Simulation summary

Sr$_2$Ag$_2$SeTeF$_2$ in Cmm2, orthorhombic by r²SCANh (remark: doubtful: it includes the strain energy of another functional's geometry) => E − E(P4mm ordering) 2.241 meV/atom